Relaxed structures from a DFT study of SiH2Cl2 adsorbed on Ru/Si-terminated CsCl-type RuSi(110) precovered with 6.2 CO per nm²

They can include metastable forms and reference structures, such as a clean host or a free molecule. Learned potentials proposed many of the starting structures, and made any amorphous part.

A slab (C6Cl2H2O6Ru32Si33), relaxed in rev-vdW-DF2 with the first 32 atoms held:
81
Lattice="10.1525 0 0 -3.3842 9.5719 0 0 0 25" pbc="T T F"
Ru 0.846 1.196 6
Si 3.384 1.196 6
Ru 5.922 1.196 6
Si 8.46 1.196 6
Si 0 3.59 6
Ru 2.538 3.59 6
Si 5.076 3.59 6
Ru 7.614 3.59 6
Ru -0.846 5.982 6
Si 1.692 5.982 6
Ru 4.23 5.982 6
Si 6.768 5.982 6
Si -1.692 8.375 6
Ru 0.846 8.375 6
Si 3.384 8.375 6
Ru 5.922 8.375 6
Si 0 0 8.072
Ru 2.538 0 8.072
Si 5.076 0 8.072
Ru 7.614 0 8.072
Ru -0.846 2.393 8.072
Si 1.692 2.393 8.072
Ru 4.23 2.393 8.072
Si 6.768 2.393 8.072
Si -1.692 4.786 8.072
Ru 0.846 4.786 8.072
Si 3.384 4.786 8.072
Ru 5.922 4.786 8.072
Ru -2.538 7.179 8.072
Si 0 7.179 8.072
Ru 2.538 7.179 8.072
Si 5.076 7.179 8.072
Si 8.46 1.196 10.143
Si 0.005 3.596 10.145
Si 5.086 3.583 10.14
Si 1.692 5.982 10.148
Si 6.768 5.983 10.15
Si -1.701 8.382 10.14
Si 3.379 8.368 10.144
Ru 0.845 1.205 10.171
Si 3.384 1.196 10.15
Ru 5.923 1.188 10.171
Ru 2.547 3.589 10.167
Ru 7.624 3.591 10.171
Ru -0.85 5.991 10.167
Ru 4.234 5.974 10.167
Ru 0.838 8.375 10.167
Ru 5.913 8.374 10.171
Si 10.127 0.018 12.17
Si 1.708 2.434 12.201
Si 6.794 2.375 12.17
Si 3.441 4.747 12.199
Si -1.659 4.815 12.201
Si 5.043 7.15 12.201
Si -0.057 7.218 12.2
Si 1.676 9.531 12.201
Ru 2.525 0.015 12.305
Ru -0.833 2.408 12.324
Ru 4.244 2.38 12.305
Ru 0.856 4.807 12.289
Ru 5.945 4.775 12.305
Ru 2.526 7.156 12.291
Ru 7.593 7.191 12.305
Ru 4.216 9.555 12.324
H 0.713 4.586 13.965
H 2.671 7.379 13.965
C 2.315 0.189 14.191
C 4.457 2.204 14.19
C -0.794 2.47 14.224
C 6.175 4.638 14.191
C 7.363 7.329 14.192
C 4.18 9.494 14.225
Si 1.691 5.982 14.256
O 2.151 0.334 15.324
O 4.623 2.058 15.323
O 6.366 4.532 15.325
O 7.173 7.436 15.325
O -0.754 2.528 15.377
O 4.142 9.436 15.377
Cl 3.022 5.043 15.543
Cl 0.361 6.92 15.543

A slab (C6Cl2H2O6Ru32Si33), relaxed in rev-vdW-DF2 with the first 32 atoms held:
81
Lattice="10.1525 0 0 -3.3842 9.5719 0 0 0 25" pbc="T T F"
Ru 0.846 1.196 6
Si 3.384 1.196 6
Ru 5.922 1.196 6
Si 8.46 1.196 6
Si 0 3.59 6
Ru 2.538 3.59 6
Si 5.076 3.59 6
Ru 7.614 3.59 6
Ru -0.846 5.982 6
Si 1.692 5.982 6
Ru 4.23 5.982 6
Si 6.768 5.982 6
Si -1.692 8.375 6
Ru 0.846 8.375 6
Si 3.384 8.375 6
Ru 5.922 8.375 6
Si 0 0 8.072
Ru 2.538 0 8.072
Si 5.076 0 8.072
Ru 7.614 0 8.072
Ru -0.846 2.393 8.072
Si 1.692 2.393 8.072
Ru 4.23 2.393 8.072
Si 6.768 2.393 8.072
Si -1.692 4.786 8.072
Ru 0.846 4.786 8.072
Si 3.384 4.786 8.072
Ru 5.922 4.786 8.072
Ru -2.538 7.179 8.072
Si 0 7.179 8.072
Ru 2.538 7.179 8.072
Si 5.076 7.179 8.072
Si 8.442 1.177 10.146
Ru 5.847 1.25 10.145
Ru -0.793 5.945 10.137
Si 6.794 6.003 10.142
Si -1.704 8.345 10.142
Si 3.397 8.4 10.147
Ru 5.915 8.381 10.077
Ru 0.851 1.183 10.17
Si 3.373 1.194 10.162
Si -0.003 3.583 10.161
Ru 2.524 3.599 10.175
Si 5.074 3.601 10.163
Ru 7.623 3.581 10.176
Si 1.697 5.987 10.161
Ru 4.244 5.983 10.17
Ru 0.857 8.37 10.176
Ru 7.583 0.024 12.083
Ru 7.593 7.194 12.087
Si 5.096 0.022 12.225
Si 1.678 2.373 12.193
Si 6.755 2.369 12.227
Si -1.682 4.807 12.235
Si 3.396 4.805 12.191
Si -0.017 7.161 12.233
Si 5.104 7.229 12.217
Si 6.734 9.53 12.22
Ru -0.814 2.347 12.328
Ru 4.167 2.437 12.338
Ru 0.814 4.809 12.335
Ru 5.98 4.773 12.325
Ru 2.592 7.165 12.329
Ru -0.814 9.52 12.326
C 9.127 2.311 14.212
C 4.238 2.387 14.238
C 1.071 4.628 14.211
C 5.862 4.952 14.202
C 2.561 7.375 14.212
C -0.987 9.543 14.207
O 1.26 4.495 15.343
O 2.318 0.016 15.359
O 8.989 2.288 15.358
O 4.277 2.36 15.391
O 5.761 5.03 15.351
O 2.541 7.512 15.359
Cl 5.993 8.351 15.854
Cl -1.423 6.355 15.975
Si 7.326 7.377 17.093
H 6.574 6.391 17.899
H -2.118 8.394 17.901

A slab (C6O6Ru32Si32), relaxed in rev-vdW-DF2 with the first 32 atoms held:
76
Lattice="10.1525 0 0 -3.3842 9.5719 0 0 0 25" pbc="T T F"
Ru 0.846 1.196 6
Si 3.384 1.196 6
Ru 5.922 1.196 6
Si 8.46 1.196 6
Si 0 3.59 6
Ru 2.538 3.59 6
Si 5.076 3.59 6
Ru 7.614 3.59 6
Ru -0.846 5.982 6
Si 1.692 5.982 6
Ru 4.23 5.982 6
Si 6.768 5.982 6
Si -1.692 8.375 6
Ru 0.846 8.375 6
Si 3.384 8.375 6
Ru 5.922 8.375 6
Si 0 0 8.072
Ru 2.538 0 8.072
Si 5.076 0 8.072
Ru 7.614 0 8.072
Ru -0.846 2.393 8.072
Si 1.692 2.393 8.072
Ru 4.23 2.393 8.072
Si 6.768 2.393 8.072
Si -1.692 4.786 8.072
Ru 0.846 4.786 8.072
Si 3.384 4.786 8.072
Ru 5.922 4.786 8.072
Ru -2.538 7.179 8.072
Si 0 7.179 8.072
Ru 2.538 7.179 8.072
Si 5.076 7.179 8.072
Ru 2.586 3.556 10.118
Ru 4.305 5.932 10.135
Ru -0.92 6.033 10.135
Si 1.692 5.982 10.133
Ru 0.798 8.409 10.118
Ru 0.841 1.2 10.175
Si 3.384 1.197 10.159
Ru 5.927 1.194 10.175
Si 8.46 1.196 10.162
Si 0.025 3.62 10.159
Si 5.082 3.584 10.167
Ru 7.645 3.572 10.167
Si 6.768 5.982 10.157
Si 3.359 8.345 10.159
Si -1.698 8.381 10.167
Ru 5.892 8.393 10.167
Ru 0.837 4.842 12.074
Ru 2.547 7.123 12.074
Si 6.807 2.394 12.197
Si 1.706 2.478 12.197
Si -1.649 4.797 12.2
Si 5.033 7.168 12.2
Si 1.678 9.486 12.197
Si 6.73 9.571 12.197
Ru 7.551 0.015 12.348
Ru -0.783 2.378 12.348
Ru 4.191 2.419 12.303
Ru 5.987 4.738 12.316
Si 3.333 4.786 12.315
Si 0.051 7.178 12.315
Ru 7.55 7.227 12.316
Ru -0.806 9.546 12.303
C 2.298 0.198 14.177
C 4.472 2.195 14.177
C -0.791 2.544 14.236
C 5.833 4.83 14.212
C -2.45 7.136 14.212
C 4.174 9.421 14.236
O 2.11 0.353 15.305
O 4.661 2.041 15.305
O -0.789 2.649 15.386
O 5.725 4.888 15.359
O -2.343 7.078 15.359
O 4.171 9.317 15.386
